Computed values

Crystal & Symmetry & Case & Functional & Remark & Result \\
\hline
Sc$_6$In$_2$N & Fm$\bar{3}$m & - & r²SCAN-L & - & near-Fermi-level density of states (DOS, window half-width ≈ 0.2 eV) 1.014 states/eV per atom \\
LaFeSi$_3$ (100) surface & I4mm & thickness t = 4.1 Å & HSE & - & near-Fermi-level density of states (DOS, window half-width ≈ 0.2 eV) 0.174 states/eV per atom; degree of spin polarisation around E$_F$ -9.79 %; maximum site-projected spin moment 2.909 Bohr magnetons \\
Mg$_2$Ru$_2$Sn (100) surface & P4/mbm & thickness t = 13.2 Å & SG4 & - & near-Fermi-level density of states (DOS, window half-width ≈ 0.2 eV) 0.954 states/eV per atom \\
FeCoSi & - & (010) film, about 7 Å thick, with Rh for the outermost Co & GGA-PBEsol & - & near-Fermi-level density of states (DOS, window half-width ≈ 0.2 eV) 0.824 states/eV per atom; degree of spin polarisation around E$_F$ -28.75 %; maximum site-projected spin moment 2.489 Bohr magnetons \\
Zr5NbC5 & C2/m & (100) surface, 14.7 Å film & HSE & - & near-Fermi-level density of states (DOS, window half-width ≈ 0.2 eV) 0.279 states/eV per atom \\
SrZn$_2$Ge$_2$ (100) surface & P4/nmm & thickness t = 6.5 Å & r²SCAN & doubtful & near-Fermi-level density of states (DOS, window half-width ≈ 0.2 eV) 0.414 states/eV per atom \\
NpAsTe & P4/nmm & - & GGA-PBEsol & - & near-Fermi-level density of states (DOS, window half-width ≈ 0.2 eV) 2.632 states/eV per atom; degree of spin polarisation around E$_F$ 92.60 %; maximum site-projected spin moment 3.385 Bohr magnetons \\
TaGa$_2$Al (100) surface & I4/mmm & thickness t = 15.2 Å & r²SCAN+SOC & - & near-Fermi-level density of states (DOS, window half-width ≈ 0.2 eV) 0.335 states/eV per atom \\
InGa2Sb3 & C2221 & (010) surface, 9.4 Å film & r²SCAN & doubtful: the cells may differ in a second way, such as a distortion that only some of them made, so their differences needn't come from the stated change & near-Fermi-level density of states (DOS, window half-width ≈ 0.2 eV) 0.319 states/eV per atom \\
SrPt$_2$CuSi$_2$ & - & (10$\bar{1}$0)-oriented film, thickness ≈ 11 Å, indices referred to the ordered cell & DFT-LDA & doubtful & near-Fermi-level density of states (DOS, window half-width ≈ 0.2 eV) 0.364 states/eV per atom \\
CoPt$_2$Cu & R3m & - & r²SCAN & - & near-Fermi-level density of states (DOS, window half-width ≈ 0.2 eV) 0.636 states/eV per atom; average v$_F$ 5.051 10⁵ m/s; degree of spin polarisation around E$_F$ -39.19 %; maximum site-projected spin moment 2.141 Bohr magnetons \\
Z-phase TaCrN (100) surface & - & thickness t = 6.0 Å & TM & - & near-Fermi-level density of states (DOS, window half-width ≈ 0.2 eV) 0.765 states/eV per atom \\
Zr2Ti2VN5 & I4mm & - & r²SCAN & - & near-Fermi-level density of states (DOS, window half-width ≈ 0.2 eV) 0.510 states/eV per atom \\
ordered Ba$_{0.5}$Sr$_{0.25}$Ca$_{0.25}$ (11$\bar{2}$0) surface & R3m & thickness t = 8.3 Å & rev-vdW-DF2 & doubtful: the cells may differ in a second way, such as a distortion that only some of them made, so their differences needn't come from the stated change & near-Fermi-level density of states (DOS, window half-width ≈ 0.2 eV) 1.415 states/eV per atom \\
MoNi2Cu & P4/mmm & (110) surface, 5.5 Å film & GGA-PBEsol & doubtful & near-Fermi-level density of states (DOS, window half-width ≈ 0.2 eV) 0.723 states/eV per atom \\
Ti$_2$TaBi & P4/mmm & - & vdW-DF3-opt1 & - & near-Fermi-level density of states (DOS, window half-width ≈ 0.2 eV) 0.790 states/eV per atom; average v$_F$ 3.229 10⁵ m/s \\
ordered Ga$_{0.6}$Al$_{0.4}$P$_{0.6}$Sb$_{0.4}$ & R3m & - & r²SCAN+SOC & - & near-Fermi-level density of states (DOS, window half-width ≈ 0.2 eV) 0.013 states/eV per atom \\
Y$_3$Cu (110) surface & P4/mmm & thickness t = 12.2 Å & GGA-PBEsol & - & near-Fermi-level density of states (DOS, window half-width ≈ 0.2 eV) 1.483 states/eV per atom \\
TaNb2Mo3 & Cmmm & (010) surface, 9.2 Å film & r²SCAN+rVV10 & - & near-Fermi-level density of states (DOS, window half-width ≈ 0.2 eV) 0.723 states/eV per atom \\
BaRh$_2$Sb (10$\bar{1}$0) surface & R$\bar{3}$m & thickness t = 7.8 Å & GGA-PBEsol & doubtful: the average over energy may be far from the value at the Fermi level itself, and can even change the other way & near-Fermi-level density of states (DOS, window half-width ≈ 0.2 eV) 0.570 states/eV per atom \\
L10 NbIr & - & - & MS-B86bl & - & near-Fermi-level density of states (DOS, window half-width ≈ 0.2 eV) 0.779 states/eV per atom; average v$_F$ 6.317 10⁵ m/s \\
Ti$_2$MoGa$_2$ (100) surface & P4/mbm & thickness t = 13.5 Å & HSE & - & near-Fermi-level density of states (DOS, window half-width ≈ 0.2 eV) 0.635 states/eV per atom \\
GaAl$_3$N$_3$Sb & P3m1 & freestanding sheet, 2 layers thick & GGA-PBEsol & doubtful & near-Fermi-level density of states (DOS, window half-width ≈ 0.2 eV) 0.206 states/eV per atom \\
Pt$_4$Si & P4/nmm & - & BLYP & doubtful & near-Fermi-level density of states (DOS, window half-width ≈ 0.2 eV) 0.540 states/eV per atom \\